Compound, Symmetry, Theory, Remark, Electronic part of the thermal conductivity at room temperature derived from the electrical resistivity via the W–F law [W m-1 K-1], K/μ, Longitudinal sound velocity v_L [km/s], Transverse speed of sound [km/s], Mean sound velocity v_m [km/s], Debye temperature θ_D [K], Minimum phonon thermal conductivity [W m-1 K-1]
monoclinic Ho2Mo2C3, "C2/m, no. 12", r2SCAN, "metallic, and in good metals electrons carry most of the heat", 11, 1.55, 5.90, 3.47, 3.85, 469, 1.2
B2 LuCd, -, r2SCAN, "metallic, and in good metals electrons carry most of the heat", 47, 2.02, 3.40, 1.85, 2.07, 213, 0.47